{"formula": "α-cristobalite SiO2(101) with 4.9 single silanols per nm²", "case": "band of the Si-O stretch of OH bonded to Ru and Si (one mode per cell) at the reacting site after the step O-Ru(C5H5)(CO)2* + H2O → O-Ru(OH)(CO)2* + CpH (earlier: RuCpEt(CO)2 binds at O-H and loses Et as C2H6), 1.6 nm² cell", "xc": "rev-vdW-DF2", "remark": "the product may have lower forms", "average bond length for the stretching mode [Å]": 1.690}